DFT results

- KAgHfTe₃ [P2₁/m, no. 11]: r2SCAN+rVV10 electrons per atom (filled shells, K 3p) 6.0, band centre from the valence band top (filled shells, K 3p) -14.53 eV, electrons per atom (filled shells, Ag 4d) 9.9, band centre from the valence band top (filled shells, Ag 4d) -4.73 eV, electrons per atom (filled shells, Hf 5d) 2.8, electrons per atom (filled shells, Te 5s) 1.8
- Cs₆AgBr₅ [C2/m, no. 12]: r2SCAN+rVV10 electron density of states mass 1.4 m_e, effective density of conduction states at 300 K 4.4e+19 per cm³, distance to the next conduction band 0.18 eV, hole mass 10 m_e, hole density of states mass 9.6 m_e, effective density of valence states at 300 K 7.5e+20 per cm³
- VCuGe₂ [P4/nmm, no. 129]: DFT-r2SCAN formation energy -0.10 eV per atom
- CaMnP₄O₁₂ [C2/c, no. 15]: r2SCAN+U largest spin moment within a sphere 4.25 μB, mean spin splitting in the top 1 eV of filled states 0.003 eV, mean spin splitting in the bottom 1 eV of empty states 0.013 eV
- Sc5AuGa4 [P4/mmm]: DFT-r2SCAN states at the Fermi level 0.51 per eV per atom
- Ti₂FePt₉ [P4/mmm, no. 123]: DFT-r2SCAN states at the Fermi level 0.39 per eV per atom
- La₂Zn₃Sn [Fmmm, no. 69]: DFT-r2SCAN magnetic moment 0.14 μB per atom
- DyTaO4 [C2/c]: DFT-HSE06 (remark: 4f levels left out) calculated band gap 5.74 eV
- RhTeBr [P3m1, no. 156]: DFT-HSE06 calculated least direct gap 2.04 eV, calculated band gap with spin-orbit coupling 1.30 eV, calculated least direct gap with spin-orbit coupling 1.96 eV
- Y₅ZrPt₆ [Immm, no. 71]: DFT-r2SCAN states at the Fermi level per eV per atom of its element (Y 4d) 0.64, states at the Fermi level per eV per atom of its element (Zr 4d) 0.77, states at the Fermi level per eV per atom of its element (Pt 5d) 0.24
- C14H19NO3 [P21]: r2SCAN+rVV10 hole mass (along b) 7.8 m_e, hole mass (at 4° from c) 42 m_e
- Co2NiPd6 [C2/m]: DFT-r2SCAN mean Bader basin volume (Co) 10.8 Å³, mean Bader basin volume (Ni) 10.9 Å³, mean Bader basin volume (Pd) 15.3 Å³